Calculated properties

According to DFT (r2SCAN), CsK₂InO₃ in #12 has a mean Bader charge (Cs) of 0.81 e, a mean Bader charge (K) of 0.82 e, a mean Bader charge (In) of 1.66 e and a mean Bader charge (O) of -1.37 e. According to DFT (r2SCAN), BaIr₂GeB in #107 has an interband ε2 (0.5 eV) of 16, an interband ε2 (0.75 eV) of 11, an interband ε2 (1 eV) of 12, an interband ε2 (1.25 eV) of 15, an interband ε2 (1.5 eV) of 18 and an interband ε2 (2 eV) of 12. According to DFT (r2SCAN), Ca₆Au₂N in #14 has a volume of 27.4 Å³ per atom. According to r²SCAN+U, BaYCo₄O₇ in #36 has an electrons per atom (filled shells, O 2p) of 5.2 and a band centre from the valence band top (filled shells, O 2p) of -3.22 eV. At the DFT (r2SCAN) level, AuSbO₃ in #12 shows a resistivity times mean free path along worst axis of 871 ×10⁻¹⁶ Ω m². According to r²SCAN+U, Rb₅UO₅ in #12 has an interband ε2 (3 eV) of 0.25 and an interband ε2 (5 eV) of 1.6. At the DFT (r2SCAN) level, Sr3CuTa2O9 in C2/m shows a sizes of spin moments (with spin-orbit coupling, Cu) of 0.72 μB. According to DFT (r2SCAN), NiIr2S4 in Fd-3m has a sizes of spin moments (with spin-orbit coupling, Ni) of 0.83 μB. According to r²SCAN+rVV10, GeSe₂ in #43 has a mean Bader charge (Ge) of 1.02 e and a mean Bader charge (Se) of -0.51 e. According to DFT (r2SCAN), Bi2MgS4 in C2/m has a r2SCAN gap without the coupling of 1.98 eV. At the DFT (r2SCAN) level, Zr₃Fe₂Co in #65 shows a mean Bader basin volume (Zr) of 14.5 Å³, a mean Bader basin volume (Fe) of 18.2 Å³ and a mean Bader basin volume (Co) of 18.4 Å³. At the DFT (r2SCAN) level, ScPdGa₄ in #63 shows a permittivity at 633 nm (ε1) of -2.2 and a permittivity at 633 nm (ε2) of 32.